DFT results

Crystal; System; Theory; Remark; Result
amorphous indium gallium zinc oxide with an atomic ratio of In:Ga:Zn = 10:1:1; "O atom (bonded to 2 In and 1 Ga; 2.21 Å from the defect) at interstitial H (charge +1; as a hydroxyl; nearest metals In at 2.6 Å, In at 2.6 Å, Ga at 2.7 Å, In at 3.1 Å and Zn at 3.2 Å)"; DFT (r2SCAN); "not checked against measurements; a learned potential made the glass; without the cell's charged background, about 0.2 eV higher per unit of positive charge; with the core hole its sign may differ"; "ΔE_B(O 1s, initial state) with respect to the pristine-film O average 0.09 eV; initial-state ΔBE(O 1s) vs. the same atom without the defect 0.20 eV"
surface step SiH2OC(CH3)(CHC(CH3)(O))* → SiHOC(CH3)(CHC(CH3)(O))* + H* on the Rh(211) surface; -; rev-vdW-DF2; this method missed its lab check; transition-state energy relative to the adsorbed reactant 0.01 eV